DFT results

Task: estimate the r²SCAN and r²SCAN+rVV10 result for vacancy-ordered double perovskite Rb$_{2}$SnBr$_{6}$ (remark: has imaginary modes).
Answer: frequency of the highest polar LO mode 237 cm-1